[r2SCAN+rVV10] stibnite antimony trisulfide, carbon incorporated on the sulfur sublattice (C(S)), Wyckoff position 4c, coordinated by 3 Sb at an average distance of 2.72 Å: Bader charge of the C atom (defect charge +6) = -1.02 e, Bader charge of the C atom (defect charge +2) = -0.77 e, Bader charge of the C atom (defect charge -2) = -1.44 e